DFT results

Crystal; Case; Method; Remark; Doping-induced shift of the lowest level of the split conduction band edge [eV]; Spectral weight of the lowest sublevel of the split CBM [%]; Doping-induced shift of the second-lowest level of the split conduction band edge [eV]; Spectral weight of the second-lowest CBM-derived level [%]
As-doped SnO2 (P42/mnm, 6.25% of Sn sites substituted, 1.7×10²¹ cm⁻³); periodic array of neutral dopants, at the undoped r2SCAN lattice, no spin-orbit coupling; HSE06 on r2SCAN geometries; not checked against measurements; -0.645; 87; 2.194; 11